Simulation summary

formula & symmetry & theory & theoretical smallest direct gap [eV] \\
\hline
orthorhombic Cd$_3$BeZnSeTe$_4$ & C222 & HSE06@PBE & 1.641 \\